First-principles data

As_P (5-fold site) in La2Ir2Pt2P3 (I-4m2) (1 of 12 replaced) was studied in PET-OMat-S (machine-learned potential), where its energy of substitution equals 0.7 eV. Bi_Sn in SnSi2As4 (P-42m) (1 of 4 replaced) was studied in PET-OMat-S+D3(BJ) (machine-learned potential), where its energy of substitution equals 0.9 eV.